{"compound": "InGaZnO4", "space_group": "P2/m", "system": "Zn on Ga's site next to Zn on Ga's site, with its cations ordered, in its lowest form at each charge", "method": "HSEsol", "remark": "the supercell may bias an open shell's anisotropy; not checked against measurements", "strain derivative of the defect formation energy, dE_f/dε, for biaxial tension in the (001) plane, q = +1, EF at the VBM [meV/%]": -85, "dE_f/dε (uniaxial stress ∥ [100], tensile ε > 0, q = +1, EF = E_VBM) [meV/%]": -20}
{"compound": "α-alumina", "system": "C at the O position, most stable configuration of each charge state", "method": "HSE", "remark": "the supercell may bias an open shell's anisotropy; not checked against measurements", "strain derivative of the defect formation energy, dE_f/dε, for biaxial tension in the (001) plane, q = -1, EF at the VBM [meV/%]": -261, "lowest slope of formation energy vs. tensile strain among defect orientations, uniaxial stress along [100], charge -1, Fermi level at the valence band maximum [meV/%]": -109, "maximum strain derivative of the defect formation energy over orientations, uniaxial tension along [100], charge state -1, Fermi level at the VBM [meV/%]": -83}
{"compound": "o-hafnium oxide", "space_group": "Pca21", "system": "Al at the Hf position neighboring N at the O position, most stable configuration of each charge state", "method": "r²SCAN", "remark": "the supercell may bias an open shell's anisotropy; not checked against measurements", "strain derivative of the defect formation energy, dE_f/dε, for biaxial tension in the (001) plane, q = -1, EF at the VBM [meV/%]": 34, "dE_f/dε (uniaxial stress ∥ [100], tensile ε > 0, q = -1, EF = E_VBM) [meV/%]": 2}
{"compound": "beta-silicon nitride", "system": "Y at the Si position, most stable configuration of each charge state", "method": "DD-r2SCAN", "remark": "the supercell may bias an open shell's anisotropy; not checked against measurements", "strain derivative of the defect formation energy, dE_f/dε, for biaxial tension in the (001) plane, q = +1, EF at the VBM [meV/%]": -361, "lowest slope of formation energy vs. tensile strain among defect orientations, uniaxial stress along [100], charge +1, Fermi level at the valence band maximum [meV/%]": -285, "maximum strain derivative of the defect formation energy over orientations, uniaxial tension along [100], charge state +1, Fermi level at the VBM [meV/%]": 81}